Compound & System & Method & Remark & Result \\
\hline
bare W(110) & MoCl5 adsorbed on a full inhibitor layer of phenylphosphonic acid (bound by PhPO3H2 → PC6H6O3* + ½ H2; 2.0 per nm²), less one molecule per cell,, 1.48 nm² cell & transition-state theory on r2SCAN+rVV10 & not checked against measurements; with estimated vibrations & Arrhenius activation energy of molecular desorption (400 °C) 6.71 eV; log10 of the prefactor of molecular desorption in s⁻¹ (400 °C) 18.7; log10 of the rate constant of molecular desorption in s⁻¹ (250 °C) -46.0; log10 of the rate constant of molecular desorption in s⁻¹ (400 °C) -31.5; log10 of the rate constant of molecular desorption in s⁻¹ (550 °C) -22.4 \\
methyl-functionalized amorphous SiO$_2$ (model of SiOCH) with 2.8 Si-CH$_3$/nm² and 1.4 OH/nm² & bis(N,N'-diisopropylacetamidinato)manganese adsorbed on a full inhibitor layer of (dimethylamino)trimethylsilane (bound by SiMe3(NMe2) + H* → SiC3H9* + C2H7N; 0.7 per nm²), simulation cell cross-section 1.45 nm² & transition-state theory on ωB97M-V//r2SCAN+rVV10 & not checked against measurements; one patch of a glass that a learned potential made; the slab may have a lower form; with estimated vibrations & Arrhenius activation energy of molecular desorption (250 °C) 1.02 eV; log10 of the rate constant of molecular desorption in s⁻¹ (150 °C) 7.8; log10 of the rate constant of molecular desorption in s⁻¹ (250 °C) 10.1; log10 of the rate constant of molecular desorption in s⁻¹ (350 °C) 11.7 \\
model of the native oxide film on cobalt, wurtzite CoO(0001) with bridging OH at a surface density of 5.7 nm⁻² & bis(ethylcyclopentadienyl)ruthenium adsorbed on a full inhibitor layer of (dimethylamino)trimethylsilane (bound by SiMe3(NMe2) + H* → SiC3H9* + C2H7N; 2.8 per nm²), less one molecule per cell,, simulation cell cross-section 1.40 nm² & transition-state theory on HSE06-D3(BJ)//r2SCAN+rVV10 & not checked against measurements; with estimated vibrations & Arrhenius activation energy of molecular desorption (250 °C) 0.95 eV; log10 of the rate constant of molecular desorption in s⁻¹ (150 °C) 6.9; log10 of the rate constant of molecular desorption in s⁻¹ (250 °C) 9.1; log10 of the rate constant of molecular desorption in s⁻¹ (350 °C) 10.6 \\
pristine Mo(110) & MoF6 adsorbed on a full inhibitor layer of butylphosphonic acid (bound by BuPO3H2 → PC4H10O3* + ½ H2; 5.9 per nm²), simulation cell cross-section 1.54 nm² & transition-state theory on r2SCAN+rVV10 & not checked against measurements; each molecule is taken to wait as the bound ion; the adsorbed precursor is ionized, so this holds only at about one per cell; with estimated vibrations & Arrhenius activation energy of molecular desorption (400 °C) 1.37 eV; log10 of the prefactor of molecular desorption in s⁻¹ (400 °C) 15.3; log10 of the rate constant of molecular desorption in s⁻¹ (250 °C) 2.1; log10 of the rate constant of molecular desorption in s⁻¹ (400 °C) 5.0; log10 of the rate constant of molecular desorption in s⁻¹ (550 °C) 6.9 \\
bare amorphous HfO2 & (1-ethyl-1,4-cyclohexadiene)(ethylbenzene)ruthenium adsorbed, 1.19 nm² cell & transition-state theory on ωB97M-V//r2SCAN+rVV10 & not checked against measurements; one patch of a glass that a learned potential made & Arrhenius activation energy of molecular desorption (250 °C) 1.74 eV; log10 of the rate constant of molecular desorption in s⁻¹ (150 °C) -2.2; log10 of the rate constant of molecular desorption in s⁻¹ (250 °C) 1.8; log10 of the rate constant of molecular desorption in s⁻¹ (350 °C) 4.5; log10 of the rate constant of molecular desorption in s⁻¹ (450 °C) 6.4 \\
bare TiN(100) & Mo(CO)6 adsorbed on a full inhibitor layer of butanal (bound by butanal → C4H7O* + ½ H2; 5.6 per nm²), 1.78 nm² cell & transition-state theory on optB88-vdW//r2SCAN+rVV10 & not checked against measurements; with estimated vibrations & Arrhenius activation energy of molecular desorption (250 °C) 0.63 eV; log10 of the rate constant of molecular desorption in s⁻¹ (150 °C) 8.9; log10 of the rate constant of molecular desorption in s⁻¹ (250 °C) 10.4; log10 of the rate constant of molecular desorption in s⁻¹ (350 °C) 11.3 \\
pristine Ru(0001) & bis(ethylcyclopentadienyl)ruthenium adsorbed on a full inhibitor layer of (tert-butyl)(dimethylamino)dimethylsilane (bound by SiMe2(tBu)(NMe2) → SiC8H20N* + ½ H2; 1.9 per nm²), simulation cell cross-section 1.57 nm² & transition-state theory on r2SCAN+rVV10 & not checked against measurements; with estimated vibrations & Arrhenius activation energy of molecular desorption (250 °C) 0.75 eV; log10 of the prefactor of molecular desorption in s⁻¹ (250 °C) 18.2; log10 of the rate constant of molecular desorption in s⁻¹ (150 °C) 9.3; log10 of the rate constant of molecular desorption in s⁻¹ (250 °C) 11.1; log10 of the rate constant of molecular desorption in s⁻¹ (350 °C) 12.2 \\
amorphous Al2O3 with 7.2 OH per nm² & trimethylindium adsorbed on a full inhibitor layer of aniline (bound by aniline + OH* → C6H6N* + H2O; 4.5 per nm²), less one molecule per cell,, 1.11 nm² cell & transition-state theory on optB88-vdW//r2SCAN+rVV10 & not checked against measurements; one patch of a glass that a learned potential made; the slab has a lower form; with estimated vibrations & Arrhenius activation energy of molecular desorption (250 °C) 1.18 eV; log10 of the rate constant of molecular desorption in s⁻¹ (150 °C) 6.4; log10 of the rate constant of molecular desorption in s⁻¹ (250 °C) 9.1; log10 of the rate constant of molecular desorption in s⁻¹ (350 °C) 10.9 \\